DFT results

Cd3Hg3S2Te4 (Pm), Cl substituting for Te (site 2 of 4), 1 in 8 by r2SCAN => lattice constant a 7.730 Å, lattice constant b 4.515 Å, lattice constant c 11.18 Å, mean distance from the doped site to its 4 nearest neighbours 3.153 Å, change in volume per atom 1.561 %
CaCu2O4 (I41/a), Sr substituting for Ca, 1 in 4 by r2SCAN => lattice constant a 5.774 Å, lattice constant c 9.449 Å, mean distance from the doped site to its 8 nearest neighbours 2.538 Å, change in volume per atom 2.283 %